Task: estimate the r2SCAN meta-GGA result for the LaRu3B2 (20-21) surface in P6/mmm.
Answer: surface energy 1.94 J/m²

Q: What does r2SCAN meta-GGA give for the Zr5Ir3Au7 (110) surface in Imm2?
A: The surface energy is 1.34 J/m².

Task: estimate the r2SCAN meta-GGA result for the Co2Au3Al3 (001) surface in P4/mmm.
Answer: surface energy 1.02 J/m²

Q: What does r2SCAN meta-GGA give for the (01-1) surface of Sr8InSn7O24 in P-1?
A: The surface energy is 1.35 J/m².

Task: estimate the r2SCAN+rVV10 result for the (111) surface of Hg3In2Te2O12 in Pn-3.
Answer: surface energy 1.22 J/m²

Q: What does r2SCAN meta-GGA give for the (0001) surface of Zr3TlP2S2 in R-3m?
A: The surface energy is 0.20 J/m².

Task: estimate the r2SCAN meta-GGA result for the Mg15HfBeSi15As24P8 (110) surface in P1.
Answer: surface energy 0.78 J/m²

Q: What does r2SCAN meta-GGA give for the SrAcAlTiO6 (100) surface in P4/nmm?
A: The surface energy is 1.50 J/m².